orthorhombic ScZnCsS3 (Cmcm, orthorhombic) by r²SCAN+rVV10 => lowest zone-center optical phonon frequency 47 cm-1, maximum zone-center phonon frequency with LO-TO splitting 367 cm-1
SrHfS3 (Pnma) by r²SCAN+rVV10 => lowest zone-center optical phonon frequency 43 cm-1, maximum zone-center phonon frequency with LO-TO splitting 370 cm-1
monoclinic RbAsS2 (C2/c, monoclinic) by r²SCAN+rVV10 => lowest zone-center optical phonon frequency -26 cm-1, maximum zone-center phonon frequency with LO-TO splitting 387 cm-1
cubic IrGdH6 (F-43m, cubic) by HSE06 hybrid DFT => lowest zone-center optical phonon frequency 132 cm-1, maximum phonon frequency ω_max at the Gamma point (no NAC) 2106 cm-1, vibrational frequency of hydrogen moving in phase with its own copies 1305 cm-1
triclinic Bi2Pb5O4F8 (P-1, triclinic) by r²SCAN+rVV10 => lowest zone-center optical phonon frequency -27 cm-1, maximum zone-center phonon frequency with LO-TO splitting 613 cm-1
monoclinic Au2NaK3P2 (Pm, monoclinic) by r²SCAN+rVV10 => lowest zone-center optical phonon frequency 45 cm-1, maximum zone-center phonon frequency with LO-TO splitting 337 cm-1
monoclinic KI3Cl2 (C2, monoclinic) by r²SCAN+rVV10 => lowest zone-center optical phonon frequency 28 cm-1, maximum zone-center phonon frequency with LO-TO splitting 263 cm-1
LiSrSb (Pnma) by r²SCAN+rVV10 => lowest zone-center optical phonon frequency 64 cm-1, maximum zone-center phonon frequency with LO-TO splitting 349 cm-1
monoclinic SbAsO4 (P2_1/m, monoclinic) by r²SCAN+rVV10 => lowest zone-center optical phonon frequency 40 cm-1, maximum zone-center phonon frequency with LO-TO splitting 944 cm-1
Ba2GeS4 (Pnma) by r²SCAN+rVV10 => lowest zone-center optical phonon frequency 26 cm-1, maximum zone-center phonon frequency with LO-TO splitting 441 cm-1, mean infrared-active phonon frequency 70 cm-1
rhombohedral LiAsTe2 (R-3m, rhombohedral) by r²SCAN+rVV10 => lowest zone-center optical phonon frequency -22 cm-1, maximum zone-center phonon frequency with LO-TO splitting 299 cm-1
monoclinic LiO2 (C2/m, monoclinic) by r²SCAN+rVV10 => lowest zone-center optical phonon frequency 115 cm-1, maximum zone-center phonon frequency with LO-TO splitting 1173 cm-1
tetragonal AuKPo2 (P4/mbm, tetragonal) by r²SCAN+rVV10 => lowest zone-center optical phonon frequency 18 cm-1, maximum zone-center phonon frequency with LO-TO splitting 158 cm-1
tetragonal Sn8Ba13Si6As22 (I-42m, tetragonal) by r²SCAN+rVV10 => lowest zone-center optical phonon frequency 16 cm-1, maximum zone-center phonon frequency with LO-TO splitting 412 cm-1
rhombohedral GeI2 (R-3m, rhombohedral) by r²SCAN+D4 => lowest zone-center optical phonon frequency 57 cm-1, maximum zone-center phonon frequency with LO-TO splitting 186 cm-1
SrAg2Sn2Te4 (R-3m) by r²SCAN+rVV10 => lowest zone-center optical phonon frequency 24 cm-1, maximum zone-center phonon frequency with LO-TO splitting 160 cm-1
cubic LiAsF6 (Fm-3m, cubic) by r²SCAN+rVV10 => lowest zone-center optical phonon frequency -69 cm-1, maximum zone-center phonon frequency with LO-TO splitting 768 cm-1
K2MgF4 (I4/mmm) by r²SCAN+rVV10 => lowest zone-center optical phonon frequency 120 cm-1, maximum zone-center phonon frequency with LO-TO splitting 569 cm-1
orthorhombic NaBO2 (Cmc2_1, orthorhombic) by r²SCAN+rVV10 => lowest zone-center optical phonon frequency 20 cm-1, maximum zone-center phonon frequency with LO-TO splitting 1565 cm-1
MgSiF6 (Imma) by r²SCAN+rVV10 => lowest zone-center optical phonon frequency 108 cm-1, maximum zone-center phonon frequency with LO-TO splitting 912 cm-1
orthorhombic Ag2LuLaTe4 (Cmm2, orthorhombic) by r²SCAN+rVV10 => lowest zone-center optical phonon frequency 37 cm-1, phonon ω_max 178 cm-1
hexagonal PtLi2 (P6/mmm, hexagonal) by r2SCAN meta-GGA => lowest zone-center optical phonon frequency -62 cm-1, maximum phonon frequency ω_max at the Gamma point (no NAC) 498 cm-1
cubic NiSrH3 (Pm-3m, cubic) by r2SCAN meta-GGA => lowest zone-center optical phonon frequency 157 cm-1, maximum phonon frequency ω_max at the Gamma point (no NAC) 1056 cm-1
KTlTe2 (P-6m2) by r²SCAN+rVV10 => lowest zone-center optical phonon frequency 32 cm-1, maximum zone-center phonon frequency with LO-TO splitting 177 cm-1